First-principles data

We ran r²SCAN+U+rVV10 on Bi2VO4 in P21/c and found that its ρ is 8.03 g/cm^3, its energy relative to competing phases is 238 meV/atom and its DOS at the Fermi level is 0.36 per eV per atom.

We ran r²SCAN on CoPb in P4/nmm and found that its ρ is 10.52 g/cm^3, its energy relative to competing phases is 89 meV/atom, its cohesive energy is 3.68 eV atom⁻¹ and its DOS at the Fermi level is 0.62 per eV per atom.

When SrLaAlTiO6 in R3 is calculated with r²SCAN, the E_f is -3.53 eV atom⁻¹.

When NdVSbO in P4/nmm is calculated with r²SCAN (remark: 4f levels left out), the calculated VBM–CBM gap is 0.10 eV.

When L12 Fe3Al is calculated with r²SCAN, the calculated VBM–CBM gap is 0.00 eV. In experiments on Fe3Al (Fm-3m), the band gap is 0 eV (metallic, no gap).

When Ti6Ge in P6_3/m is calculated with r²SCAN, the ρ is 5.15 g/cm^3, the energy relative to competing phases is 70 meV/atom, the cohesive energy is 4.79 eV atom⁻¹ and the DOS at the Fermi level is 0.77 per eV per atom.

We ran r²SCAN+U on MnTiO3 in R3c and found that its calculated Eg (direct) is 2.43 eV.

When Y9Sb7O24 in R3m is calculated with r²SCAN, the magnetic moment per atom is 0.00 μB per atom.

We ran r²SCAN+rVV10 on CdTe (01-12) in P-3m1 and found that its specific surface energy is 0.23 J/m^2.

When ThC in P-3m1 is calculated with r²SCAN, harmonic, the lowest zone-centre optical mode frequency calculated with r2SCAN (negative if imaginary) is -91 1/cm, the r2SCAN frequency of the highest-lying Γ phonon before the LO-TO correction is 517 1/cm, the minimum r2SCAN phonon frequency at cell-doubling zone-boundary points (negative if imaginary) is 14 1/cm, the largest imaginary phonon frequency (r2SCAN, given as negative, 0 if none) is -91 1/cm and the maximum phonon wavenumber at the r2SCAN level is 524 1/cm.

When CaFeIn in I4/mmm is calculated with r²SCAN, the ρ is 5.02 g/cm^3, the energy relative to competing phases is 49 meV/atom, the cohesive energy is 3.39 eV atom⁻¹ and the DOS at the Fermi level is 0.53 per eV per atom.

We ran r²SCAN+U on Ca2MoO4 in Pbca and found that its G-modulus is 58 GPa and its E is 154 GPa.

We ran HSE06 on CsBi in P212121 and found that its calculated Eg (direct) is 0.78 eV.

When Cr5CoGa3 in I4mm (double counting: fixed, bands: pbesol, kelvin: 600) is calculated with PBEsol+DMFT at 600 K with a fixed double counting, the share of the density of states projected onto magnetic ions at the poorer gap edge in dynamical mean-field theory (0 if there is no gap or a wide band sets it) is 0.00 %.

We ran r²SCAN on ScMn5 in Amm2 and found that its E_f is -0.02 eV atom⁻¹.

When Co2Zr2TaN5 in P-3m1 is calculated with r²SCAN, the calculated VBM–CBM gap is 0.00 eV.